Calculated properties

crystal & symmetry & case & functional & remark & CBM effective mass [m0] & expt. \\
\hline
YScO₃ & P2/m, no. 10 & - & PBE & - & 1.19 & - \\
InAlSb₂ & P4̄m2, no. 115 & (110) biaxial strain, ε∥ = +2%, ε⊥ = 0 & PBEsol & doubtful: the gap is so narrow that the bands may be inverted & 0.02 & - \\
InAlN₂ & Cm, no. 8 & under biaxial strain of +0.8% in the (001) plane & PBEsol & - & 0.15 & - \\
Rb₄CdAsP & R3m, no. 160 & - & PBEsol & - & 0.24 & - \\
SnSi₂O₆ & C222, no. 21 & lattice parameters set to GeSi₂O₆ values & optB88-vdW & - & 0.64 & - \\
Cd₃STe₂ & Cm, no. 8 & - & r²SCAN+rVV10 & - & 0.10 & - \\
rock-salt AgCl & Fm3̄m, no. 225 & -0.75% [110] uniaxial strain & LDA & - & 0.25 & unstrained AgCl (Fm-3m): electron mass 0.43 m_e (polaron) \\
GeP & - & isolated sheet, ε_biax = +0.5% in plane & r²SCAN & - & 0.26 & - \\
SnSi₇C₈ & R3m, no. 160 & - & GFN1-xTB (tight binding) & - & 0.72 & - \\
GeSi₂O₆ & C2, no. 5 & - & PBEsol & - & 0.52 & - \\
NaMnO₂ & P1̄, no. 2 & - & PW91 & - & 1.71 & - \\
Pb2SbNbO6 & Pmm2 & - & rVV10 & - & 0.49 & - \\
YTaO₄ & P4̄m2, no. 115 & - & PBEsol & doubtful & 0.65 & - \\
CsI & Fm-3m & -3% biaxial strain in the (001) plane & r²SCAN & - & 0.35 & unstrained CsI (CsCl type, Pm-3m): electron mass 0.96 m_e (polaron mass) \\
Mg₃ZnSn₂O₈ & R3̄m, no. 166 & - & mBJ & - & 0.38 & - \\
Mo₄SSe₇ & Pm, no. 6 & - & PBE+D3(BJ) & doubtful & 0.54 & - \\
wurtzite CdTe & P63mc & +3% biaxial strain in the (0001) plane, other dimensions held & revPBE & - & 0.05 & unstrained CdTe (F-43m): electron mass 0.11 m_e (density-of-states) \\
Cd4ZnTe5 & Imm2 & -4.5% biaxial strain in the (001) plane & PBE & - & 0.06 & - \\
wurtzite GaP & - & under biaxial strain of -0.5% in the (0001) plane & TASK & doubtful & 0.20 & unstrained GaP (zincblende, F-43m): electron mass 0.35 m_e (X minimum) \\
Sn₃PO₄F₃ & R3, no. 146 & +1.6% [11̄00] uniaxial strain, lateral dimensions fixed & PBE & doubtful & 0.84 & - \\
GeSi₂N₄ & P2₁/m, no. 11 & at a pressure of 5 GPa & GFN1-xTB (tight binding) & - & 1.08 & - \\
Rb2Au2Ti2PN3 & Fmm2 & - & PW91 & - & 0.70 & - \\
SnGe₂C₃ & Cm, no. 8 & - & revPBE & doubtful & 0.32 & - \\
Ba₃ZrHf₂O₉ & P4/mmm, no. 123 & -3% [001] uniaxial strain & LDA & - & 0.48 & - \\
Sc2Se2Te & - & sheet & revPBE & - & 0.64 & - \\
CdGe₂I₆ & P3̄m1, no. 164 & under +2.25% shear between [112̄0] and [11̄00] & LDA & - & 0.54 & - \\
Rb2FBr & P4/mbm & -1% uniaxial strain along [100] & PBE & - & 0.41 & - \\
ZrTiO₄ & P2/c, no. 13 & (010) biaxial strain, ε∥ = +2%, ε⊥ = 0 & PBEsol & - & 0.73 & - \\
InAl₅As₆ & P3m1, no. 156 & under +3.6% shear between [11̄00] and [112̄0] & MS2 & - & 0.34 & - \\
HfSn₃S₈ & R3̄m, no. 166 & - & PBEsol & - & 0.42 & - \\
BiSbSeTe₂ & - & isolated sheet, in-plane uniaxial ε = +1.6%, ⊥ shortest lattice translation & RPBE+D3 & - & 0.10 & - \\
BaPbTi₂O₆ & Pmm2, no. 25 & - & r²SCAN & doubtful & 0.73 & - \\